Calculated properties

r2SCAN gives YSc₂Se₄ (space group Cmcm, #63) an electron occupation of the 4d subshell per yttrium atom of 1.8, an electron occupation of the 3d subshell per scandium atom of 1.8, an electron occupation of the 4p subshell per selenium atom of 4.8 and a band center ε_4p − E_F of occupied Se states of -4.51 eV.